Calculated properties

O substituting for N in WMoN2 (P63/mmc) (25% O) was studied in PBE, where its density of electronic states g(E) within roughly 0.4 eV on either side of the Fermi level equals 0.457 states/eV per atom.
Within PBE, a sheet of MnPSe3 (manganese selenophosphate) is found to have a density of electronic states g(E) within roughly 0.4 eV on either side of the Fermi level of 0.338 states/eV per atom, a spin polarisation near the Fermi level of 34.77 % and a max. atomic spin moment m_s of 3.910 Bohr magnetons.
A neutral vacant Ge site (next to 3 Fe and 6 Sc) in trigonal ScFeGe (P31m) (27-atom host supercell) was studied in r²SCAN, where its density of electronic states g(E) within roughly 0.4 eV on either side of the Fermi level equals 0.645 states/eV per atom, its spin polarisation near the Fermi level equals -36.51 %, its cell spin magnetic moment equals 22.52 Bohr magnetons and its max. atomic spin moment m_s equals 2.829 Bohr magnetons.
Within PBEsol, a Zn atom occupying a Co lattice site in L11 CoPt (with 25% zinc) is found to have a density of electronic states g(E) within roughly 0.4 eV on either side of the Fermi level of 1.131 states/eV per atom, a spin polarisation near the Fermi level of -56.10 %, a cell spin magnetic moment of 5.737 Bohr magnetons and a max. atomic spin moment m_s of 1.741 Bohr magnetons.
Within r²SCAN, a Pt atom occupying an Au lattice site in rhombohedral Mg5Au (R32) (substitution level 1/4) (remark: doubtful) is found to have a density of electronic states g(E) within roughly 0.4 eV on either side of the Fermi level of 0.322 states/eV per atom.
Within PBE, a neutral Pt interstitial in PtTe2 (P-3m1) (27-atom cell) is found to have a density of electronic states g(E) within roughly 0.4 eV on either side of the Fermi level of 0.435 states/eV per atom.
Within PBEsol, diamond-cubic Ge (Fd-3m) is found to have a density of electronic states g(E) within roughly 0.4 eV on either side of the Fermi level of 0.037 states/eV per atom.
monoclinic TaNbW2S2O6 (Cm) was studied in r²SCAN, where its density of electronic states g(E) within roughly 0.4 eV on either side of the Fermi level equals 0.347 states/eV per atom.
W3MoTe4Se4 (Pm) was studied in PBE, where its density of electronic states g(E) within roughly 0.4 eV on either side of the Fermi level equals 0.277 states/eV per atom.
A neutral Se-on-Mo antisite in TiMoSSe3 (P3m1) (24-atom cell) was studied in PBE+D3(BJ), where its density of electronic states g(E) within roughly 0.4 eV on either side of the Fermi level equals 0.431 states/eV per atom.
Within PBE, Zn substituting for Li in AgLiTcCl6 (R3) (1 in 4) (remark: doubtful) is found to have a density of electronic states g(E) within roughly 0.4 eV on either side of the Fermi level of 0.808 states/eV per atom.
A Hg atom occupying an Al lattice site (site 2 of 2) in tetragonal TiNbRu4Al2 (P4/mmm) (substitution level 1/8) was studied in PBE (remark: doubtful), where its density of electronic states g(E) within roughly 0.4 eV on either side of the Fermi level equals 0.508 states/eV per atom.
O substituting for N (next to 3 Hf and 3 Ti) in HfZrTiN3 (P3m1) (1 in 12) was studied in PBEsol, where its density of electronic states g(E) within roughly 0.4 eV on either side of the Fermi level equals 0.359 states/eV per atom.
Within PBEsol, W substituting for Ta in TaNbC2 (R-3m) (1 in 8) is found to have a density of electronic states g(E) within roughly 0.4 eV on either side of the Fermi level of 0.340 states/eV per atom.
rhombohedral SnGe3 (R3m) was studied in PBEsol, where its density of electronic states g(E) within roughly 0.4 eV on either side of the Fermi level equals 0.084 states/eV per atom.
Within PBEsol, orthorhombic WNbO4 (Cmmm) is found to have a density of electronic states g(E) within roughly 0.4 eV on either side of the Fermi level of 0.442 states/eV per atom.
Within PBEsol, Y substituting for Nb in NbSi2C3 (P3m1) (25% Y) is found to have a density of electronic states g(E) within roughly 0.4 eV on either side of the Fermi level of 0.264 states/eV per atom.
tetragonal BaAl4 (I4/mmm) (at a (001) biaxial strain of +1.5%) was studied in SCAN, where its density of electronic states g(E) within roughly 0.4 eV on either side of the Fermi level equals 0.255 states/eV per atom.
Within PBEsol, a neutral vacant Fe site in MnP-type iron(III) phosphide (Pnma) (32-atom host supercell) is found to have a density of electronic states g(E) within roughly 0.4 eV on either side of the Fermi level of 0.477 states/eV per atom, a spin polarisation near the Fermi level of -4.24 %, a cell spin magnetic moment of 1.252 Bohr magnetons and a max. atomic spin moment m_s of 0.598 Bohr magnetons.
Within LDA, an In atom occupying a Si lattice site (next to 1 Co and 3 Ni) in trigonal Co2NiSi6 (P-3m1) (with 16.7% indium) is found to have a density of electronic states g(E) within roughly 0.4 eV on either side of the Fermi level of 0.318 states/eV per atom.
Se substituting for P in Ir2P (Fm-3m) (1 in 8) was studied in PBE, where its density of electronic states g(E) within roughly 0.4 eV on either side of the Fermi level equals 0.325 states/eV per atom.
A C atom occupying a N lattice site in hexagonal ZrNbN2 (P-6m2) (substitution level 1/18) was studied in r²SCAN, where its density of electronic states g(E) within roughly 0.4 eV on either side of the Fermi level equals 0.381 states/eV per atom.
tetragonal Ag2NiSn (P4/nmm) was studied in WC, where its density of electronic states g(E) within roughly 0.4 eV on either side of the Fermi level equals 0.457 states/eV per atom.
A N atom occupying a C lattice site (next to 6 Zr) in rhombohedral Zr3NbC4 (R-3m) (substitution level 1/16) was studied in r²SCAN, where its density of electronic states g(E) within roughly 0.4 eV on either side of the Fermi level equals 0.227 states/eV per atom.